Relaxed structures from a DFT study of Au on B's site at the As core of the 90° Shockley partial in BAs (F-43m)

They can include metastable forms and reference structures, such as a clean host or a free molecule. Learned potentials proposed many of the starting structures, and made any amorphous part.

The defect in the dipole's cell (As288AuB287, charge -2), relaxed in r2SCAN:
576
Lattice="16.5858 -16.6472 0.0114 18.557 16.6472 -0.0169 0 0 13.5337" pbc="T T T"
As 17.345 -14.207 0.019
B 19.253 -13.498 0.022
As 13.287 -11.446 0.019
As 19.157 -11.426 0.015
B 15.239 -10.739 0.016
B 21.073 -10.705 0.01
As 15.207 -8.654 0.013
As 21.041 -8.652 0.008
B 17.163 -7.966 0.011
As 17.179 -5.89 0.011
As 22.984 -5.92 0.003
B 24.929 -5.262 0.019
B 7.256 -5.162 0.007
B 13.266 -5.168 0.006
B 19.14 -5.205 0.008
As 24.959 -3.214 0.031
As 30.642 -3.219 0.001
As 7.189 -3.073 0.001
As 13.341 -3.084 0.007
As 19.217 -3.132 0.007
B 21.184 -2.456 -0.001
B 3.218 -2.43 0.023
B 15.354 -2.413 0.008
As 15.569 -0.339 0.021
B 0.996 0.351 0.03
B 17.551 0.35 0.003
As 17.782 2.423 0.008
As 6.497 2.49 0.005
As 12.062 2.555 0.024
B 25.726 2.992 0.03
B 19.767 3.115 0.004
B 13.997 3.179 0.009
As 25.852 5.126 0.026
As 14.075 5.229 0.009
As 19.884 5.191 0.006
B 16.018 5.903 0.006
B 21.868 5.872 0.009
B 27.84 5.919 -0.001
As 10.252 7.979 -0.006
As 16.052 7.963 0.006
As 21.906 7.959 0.006
B 12.191 8.64 0.015
B 17.995 8.657 0.002
B 23.875 8.655 0.01
As 12.183 10.679 0.033
As 17.979 10.726 0.001
As 23.86 10.752 0.002
B 14.105 11.378 -0.003
B 19.916 11.43 0
As 19.842 13.506 0
B 15.958 14.159 -0.01
B 26.899 -2.577 0.111
As 2.995 -0.339 0.064
B 6.746 0.396 0.076
B 11.603 0.573 0.296
As 27.218 -0.583 0.425
B 9.951 0.567 0.991
As 9.329 2.543 1.525
B 10.281 -5.119 1.648
As 10.304 -3.003 1.588
As 29.49 -0.505 1.557
Au 28.693 2.891 1.648
B 7.365 5.969 1.642
As 14.425 -14.223 1.706
B 16.347 -13.51 1.713
As 16.238 -11.434 1.707
As 22.044 -11.397 1.692
B 12.262 -10.722 1.705
B 18.173 -10.735 1.705
As 18.136 -8.664 1.702
As 12.263 -8.637 1.698
As 23.933 -8.649 1.678
B 20.076 -7.968 1.7
B 25.875 -8.001 1.695
B 8.29 -7.95 1.708
B 14.226 -7.94 1.705
As 25.875 -5.973 1.705
As 14.24 -5.858 1.705
As 20.088 -5.908 1.7
As 8.288 -5.83 1.696
B 16.218 -5.184 1.704
B 22.032 -5.233 1.696
As 22.09 -3.174 1.697
As 4.246 -3.103 1.717
As 16.295 -3.109 1.707
B 29.702 -2.55 1.697
B 24.026 -2.523 1.71
B 6.2 -2.361 1.728
B 12.386 -2.35 1.681
B 18.281 -2.426 1.7
As 24.175 -0.462 1.679
As 18.474 -0.354 1.691
B 20.471 0.338 1.669
B 33.24 0.334 1.681
B 14.691 0.366 1.725
As 14.894 2.442 1.702
As 20.725 2.408 1.691
As 3.651 2.455 1.706
B 16.854 3.125 1.701
B 22.751 3.07 1.695
B 5.525 3.195 1.687
B 11.178 3.309 1.684
As 16.961 5.197 1.698
As 22.853 5.163 1.697
As 11.204 5.311 1.692
As 28.826 5.319 1.692
B 24.856 5.833 1.717
B 13.141 5.938 1.698
B 18.923 5.889 1.697
As 13.159 7.973 1.705
As 18.965 7.964 1.696
As 24.878 7.955 1.702
B 15.09 8.658 1.698
B 20.924 8.66 1.696
As 15.074 10.712 1.697
As 20.911 10.744 1.695
B 16.999 11.412 1.694
B 22.865 11.457 1.695
As 16.928 13.474 1.688
B 18.836 14.196 1.69
As 18.624 16.288 1.696
B 27.805 -5.313 1.755
As 27.805 -3.284 1.798
As 12.727 -0.281 1.767
B 3.97 0.376 1.768
As 26.434 2.215 1.794
As 6.036 -0.264 1.867
B 26.073 0.22 1.918
As 9.846 -0.235 3.027
B 8.353 3.28 3.247
B 9.404 -2.295 3.289
As 8.333 5.301 3.312
As 17.349 -14.206 3.406
B 19.254 -13.493 3.406
As 13.283 -11.451 3.389
As 19.156 -11.427 3.397
B 15.237 -10.744 3.397
B 21.075 -10.721 3.391
As 15.207 -8.659 3.393
As 21.038 -8.667 3.389
As 9.266 -8.644 3.422
B 17.163 -7.969 3.395
B 22.969 -7.983 3.377
B 11.252 -7.94 3.387
As 17.18 -5.893 3.393
As 22.969 -5.946 3.386
As 11.258 -5.826 3.37
B 24.911 -5.32 3.391
B 13.254 -5.153 3.398
B 19.139 -5.206 3.392
B 7.308 -5.102 3.399
As 24.92 -3.303 3.395
As 30.643 -3.201 3.405
As 13.309 -3.059 3.407
As 19.215 -3.135 3.391
As 7.296 -2.968 3.392
B 21.175 -2.453 3.387
B 3.201 -2.434 3.401
B 15.338 -2.405 3.404
As 21.332 -0.378 3.377
As 32.312 -0.403 3.357
As 2.977 -0.341 3.415
As 15.549 -0.333 3.44
B 23.277 0.29 3.353
B 30.332 0.299 3.396
B 1.004 0.353 3.391
B 11.788 0.398 3.441
B 17.556 0.351 3.41
As 17.787 2.424 3.394
As 23.642 2.361 3.449
As 12.025 2.483 3.371
As 6.475 2.559 3.393
B 13.972 3.144 3.391
B 19.774 3.113 3.389
B 31.995 3.11 3.414
As 25.844 5.12 3.424
As 14.062 5.209 3.389
As 19.889 5.192 3.388
B 16.01 5.891 3.389
B 21.874 5.875 3.388
B 27.84 5.907 3.397
B 10.251 5.972 3.376
As 10.252 7.996 3.387
As 16.047 7.955 3.388
As 21.914 7.969 3.386
B 12.195 8.641 3.401
B 17.99 8.652 3.388
B 23.891 8.674 3.39
As 12.19 10.673 3.42
As 17.975 10.722 3.386
As 23.887 10.786 3.384
B 14.103 11.39 3.395
B 19.911 11.425 3.385
As 19.833 13.5 3.381
B 15.954 14.168 3.381
B 26.82 -2.598 3.505
As 30.127 2.312 3.532
B 25.692 2.987 3.497
B 6.928 0.564 3.693
As 26.503 -0.599 3.793
B 8.572 0.56 4.401
As 24.223 -0.569 4.933
As 9.192 2.524 4.925
As 10.291 -3.001 5.041
B 7.373 5.956 5.029
As 14.457 -14.212 5.103
B 16.373 -13.508 5.115
As 16.243 -11.434 5.091
As 22.042 -11.389 5.09
B 12.287 -10.752 5.084
B 18.176 -10.734 5.09
As 12.253 -8.655 5.076
As 18.137 -8.665 5.087
As 23.937 -8.653 5.065
B 14.222 -7.96 5.084
B 20.075 -7.972 5.082
B 25.873 -7.987 5.088
B 8.282 -7.933 5.102
As 25.872 -5.958 5.096
As 14.237 -5.873 5.083
As 20.086 -5.913 5.083
As 8.284 -5.826 5.095
B 27.806 -5.308 5.124
B 16.217 -5.194 5.085
B 22.028 -5.244 5.078
B 10.274 -5.118 5.067
As 22.077 -3.195 5.079
As 4.226 -3.121 5.085
As 16.3 -3.118 5.087
B 24.016 -2.582 5.075
B 29.659 -2.518 5.094
B 6.159 -2.365 5.083
B 18.285 -2.428 5.084
B 12.336 -2.344 5.12
As 18.482 -0.354 5.094
As 29.49 -0.431 5.064
B 20.456 0.342 5.077
B 33.25 0.347 5.054
B 3.851 0.372 5.12
B 14.573 0.373 5.145
As 26.993 2.345 5.139
As 14.878 2.441 5.091
As 20.697 2.415 5.097
As 3.648 2.461 5.088
B 16.849 3.121 5.084
B 22.693 3.092 5.105
B 29 3.067 5.116
B 5.53 3.215 5.09
B 11.128 3.18 5.058
As 11.176 5.238 5.062
As 16.959 5.195 5.082
As 22.84 5.177 5.087
As 28.887 5.167 5.065
B 13.12 5.903 5.081
B 18.924 5.885 5.081
B 24.847 5.852 5.093
As 13.147 7.952 5.088
As 18.964 7.96 5.079
As 24.872 7.966 5.087
B 15.085 8.64 5.079
B 20.923 8.654 5.079
As 15.075 10.694 5.077
As 20.907 10.736 5.075
B 16.996 11.412 5.078
B 22.858 11.444 5.075
As 16.93 13.482 5.074
B 18.843 14.197 5.075
As 18.646 16.29 5.068
As 27.794 -3.279 5.158
As 5.802 -0.284 5.172
As 12.495 -0.256 5.241
B 27.532 0.303 5.304
As 8.678 -0.263 6.404
As 11.27 -5.855 6.75
B 9.136 -2.324 6.665
As 21.421 -0.38 6.732
As 32.361 -0.375 6.747
B 23.469 0.301 6.702
B 30.412 0.302 6.722
As 23.742 2.369 6.744
B 8.353 3.26 6.658
As 8.325 5.285 6.716
As 17.362 -14.204 6.798
B 19.266 -13.495 6.797
As 13.291 -11.446 6.779
As 19.162 -11.423 6.783
B 15.245 -10.741 6.783
B 21.077 -10.702 6.778
As 9.281 -8.677 6.78
As 15.205 -8.658 6.779
As 21.044 -8.649 6.775
B 11.257 -7.963 6.766
B 17.163 -7.967 6.779
B 22.98 -7.964 6.76
As 17.179 -5.891 6.779
As 22.988 -5.917 6.77
B 24.933 -5.26 6.787
B 7.255 -5.157 6.781
B 13.263 -5.174 6.774
B 19.142 -5.204 6.776
As 24.964 -3.21 6.796
As 30.643 -3.23 6.764
As 7.189 -3.07 6.772
As 13.339 -3.088 6.775
As 19.221 -3.13 6.776
B 21.191 -2.451 6.768
B 3.219 -2.429 6.792
B 15.351 -2.415 6.776
As 2.999 -0.338 6.834
As 15.566 -0.341 6.79
B 17.548 0.349 6.773
B 1.004 0.354 6.803
B 6.747 0.397 6.843
As 17.776 2.422 6.781
As 29.995 2.376 6.802
As 6.501 2.491 6.771
As 12.061 2.556 6.79
B 25.832 3.005 6.791
B 19.758 3.115 6.782
B 31.952 3.121 6.774
B 13.995 3.179 6.775
As 25.853 5.127 6.776
As 14.074 5.229 6.775
As 19.883 5.191 6.776
B 27.85 5.84 6.76
B 10.251 5.949 6.752
B 16.017 5.904 6.772
B 21.868 5.874 6.778
As 10.252 7.978 6.76
As 16.052 7.963 6.772
As 21.904 7.96 6.775
B 12.191 8.639 6.782
B 17.994 8.658 6.771
B 23.875 8.653 6.778
As 12.183 10.677 6.799
As 17.978 10.727 6.769
As 23.86 10.752 6.771
B 14.107 11.371 6.765
B 19.915 11.431 6.769
As 19.842 13.507 6.769
B 15.943 14.178 6.759
B 26.906 -2.584 6.875
B 11.602 0.573 7.063
As 27.213 -0.586 7.169
B 9.951 0.568 7.758
As 29.496 -0.557 8.316
As 9.329 2.543 8.292
As 23.935 -8.648 8.445
B 10.281 -5.122 8.415
As 10.303 -3.005 8.355
B 12.384 -2.352 8.448
As 24.234 -0.409 8.448
B 20.473 0.338 8.435
B 7.368 5.97 8.409
As 14.423 -14.215 8.474
B 16.353 -13.504 8.479
As 16.245 -11.43 8.474
As 22.048 -11.395 8.459
B 12.262 -10.788 8.472
B 18.18 -10.731 8.472
As 12.237 -8.674 8.465
As 18.14 -8.66 8.469
B 8.294 -7.964 8.475
B 14.213 -7.971 8.472
B 20.081 -7.963 8.467
B 25.877 -8.002 8.463
As 25.874 -5.975 8.473
As 14.229 -5.876 8.472
As 20.095 -5.899 8.467
As 8.29 -5.835 8.463
B 27.805 -5.318 8.523
B 16.211 -5.195 8.471
B 22.044 -5.22 8.463
As 22.11 -3.153 8.464
As 4.247 -3.102 8.484
As 16.291 -3.115 8.474
B 29.702 -2.584 8.464
B 24.062 -2.493 8.48
B 6.2 -2.356 8.495
B 18.279 -2.429 8.467
As 18.473 -0.355 8.459
As 12.725 -0.282 8.534
B 33.238 0.344 8.45
B 3.977 0.377 8.535
B 14.688 0.366 8.492
As 26.74 2.313 8.544
As 14.889 2.442 8.47
As 20.732 2.408 8.458
As 3.666 2.457 8.473
B 28.885 2.978 8.467
B 16.846 3.126 8.469
B 22.774 3.07 8.46
B 5.535 3.197 8.454
B 11.178 3.309 8.451
As 28.83 5.116 8.46
As 16.959 5.197 8.465
As 22.859 5.163 8.464
As 11.204 5.311 8.459
B 24.866 5.826 8.484
B 13.141 5.937 8.465
B 18.921 5.89 8.464
As 13.159 7.972 8.472
As 18.964 7.965 8.463
As 24.88 7.95 8.469
B 15.09 8.655 8.465
B 20.923 8.662 8.463
As 15.074 10.708 8.464
As 20.911 10.745 8.462
B 16.995 11.417 8.46
B 22.864 11.457 8.462
As 16.92 13.485 8.454
B 18.832 14.198 8.457
As 18.625 16.29 8.463
As 27.798 -3.29 8.567
As 6.039 -0.261 8.634
B 26.192 0.281 8.702
As 9.845 -0.235 9.793
B 8.356 3.28 10.016
B 22.971 -7.981 10.143
As 11.257 -5.833 10.134
B 9.404 -2.294 10.055
As 21.344 -0.373 10.137
As 32.285 -0.383 10.112
B 23.296 0.301 10.11
B 30.236 0.308 10.082
As 29.967 2.387 10.12
As 12.023 2.483 10.139
B 19.768 3.113 10.146
B 31.943 3.11 10.142
As 8.334 5.301 10.08
B 10.252 5.971 10.144
As 17.974 10.722 10.15
As 23.887 10.786 10.149
As 19.833 13.5 10.146
B 15.94 14.178 10.145
As 17.367 -14.203 10.16
B 19.267 -13.49 10.164
As 13.288 -11.454 10.164
As 19.161 -11.425 10.163
B 15.243 -10.746 10.163
B 21.078 -10.719 10.157
As 9.28 -8.68 10.167
As 15.205 -8.663 10.162
As 21.041 -8.664 10.156
B 11.252 -7.953 10.153
B 17.163 -7.97 10.16
As 17.18 -5.895 10.159
As 22.973 -5.942 10.153
B 24.914 -5.317 10.158
B 13.252 -5.159 10.164
B 19.141 -5.204 10.157
B 7.307 -5.096 10.159
As 24.927 -3.298 10.165
As 30.641 -3.215 10.174
As 13.307 -3.063 10.172
As 19.219 -3.133 10.155
As 7.296 -2.965 10.155
B 3.201 -2.434 10.166
B 15.336 -2.408 10.17
B 21.181 -2.448 10.152
As 2.981 -0.341 10.179
As 15.546 -0.334 10.205
B 1.009 0.354 10.154
B 11.787 0.398 10.208
B 17.553 0.351 10.174
As 17.782 2.424 10.155
As 23.706 2.361 10.183
As 6.479 2.56 10.162
B 13.97 3.144 10.159
As 25.849 5.121 10.207
As 14.061 5.209 10.156
As 19.889 5.192 10.151
B 27.85 5.833 10.172
B 16.009 5.891 10.156
B 21.876 5.876 10.153
As 10.252 7.994 10.155
As 16.047 7.954 10.155
As 21.914 7.969 10.151
B 12.195 8.639 10.168
B 17.989 8.652 10.153
B 23.891 8.671 10.155
As 12.189 10.67 10.189
B 14.104 11.38 10.161
B 19.91 11.425 10.15
B 26.823 -2.593 10.277
B 25.826 2.999 10.26
B 6.929 0.565 10.461
As 26.517 -0.586 10.584
B 8.572 0.559 11.169
As 24.22 -0.566 11.696
As 9.192 2.524 11.694
As 14.462 -14.213 11.837
B 16.376 -13.508 11.837
As 12.254 -8.654 11.846
As 23.937 -8.653 11.832
B 20.076 -7.972 11.848
B 8.281 -7.932 11.844
As 14.238 -5.873 11.849
As 20.086 -5.912 11.849
As 8.284 -5.826 11.841
B 22.029 -5.243 11.844
B 10.274 -5.118 11.83
As 22.077 -3.194 11.844
As 10.291 -3.001 11.805
B 24.017 -2.58 11.841
B 29.656 -2.521 11.848
B 6.159 -2.365 11.847
B 18.285 -2.428 11.848
As 29.483 -0.438 11.813
B 20.457 0.342 11.833
B 33.244 0.341 11.812
As 20.701 2.415 11.838
B 16.85 3.121 11.848
B 22.701 3.09 11.834
B 29.01 3.067 11.834
B 11.128 3.179 11.826
As 11.176 5.238 11.83
As 16.959 5.195 11.847
As 22.841 5.176 11.849
B 13.12 5.902 11.848
B 18.924 5.885 11.845
B 7.373 5.955 11.797
As 18.964 7.96 11.844
B 15.085 8.639 11.847
B 20.923 8.653 11.844
As 15.074 10.693 11.846
As 20.907 10.736 11.841
B 16.996 11.41 11.839
B 22.858 11.443 11.84
As 16.93 13.479 11.834
B 18.843 14.196 11.837
As 18.644 16.288 11.822
As 16.243 -11.434 11.856
As 22.041 -11.389 11.858
B 12.288 -10.75 11.856
B 18.177 -10.734 11.855
As 18.137 -8.664 11.853
B 14.223 -7.959 11.851
B 25.872 -7.987 11.854
As 25.871 -5.959 11.864
B 27.805 -5.308 11.892
B 16.217 -5.194 11.85
As 27.791 -3.279 11.931
As 4.226 -3.122 11.85
As 16.3 -3.118 11.851
B 12.336 -2.344 11.886
As 18.482 -0.354 11.855
As 5.802 -0.284 11.938
B 3.851 0.371 11.886
B 14.573 0.373 11.911
As 14.878 2.441 11.857
As 3.648 2.461 11.853
B 5.529 3.215 11.857
As 28.89 5.168 11.865
B 24.848 5.851 11.876
As 13.147 7.952 11.856
As 24.872 7.966 11.851
As 12.494 -0.256 12.007
As 27.001 2.349 11.963
B 27.535 0.306 12.104
As 8.677 -0.264 13.172
B 9.136 -2.325 13.43
B 30.466 0.257 13.431
As 30.171 2.294 13.386
B 8.35 3.259 13.427
As 9.267 -8.638 13.523
B 22.977 -7.966 13.526
B 11.258 -7.949 13.532
As 11.273 -5.848 13.514
As 21.409 -0.385 13.491
As 32.382 -0.41 13.505
B 23.448 0.295 13.466
As 23.688 2.371 13.485
B 32.017 3.118 13.493
As 8.324 5.285 13.483
B 10.25 5.949 13.519
